Within DFT-PBEsol, the MgAs2O6 (100) surface [P4_2/mnm] (film 8.9 angstroms in thickness) is found to have a surface formation energy of 0.6 J/m^2.
Zn substituting for In (next to 3 As and 1 Sb) in InAlSbAs [P3m1] (1 in 9) was studied in r²SCAN+rVV10 (remark: doubtful: it includes the strain energy of another functional's geometry), where its substitution energy E_sub equals 0.0 eV.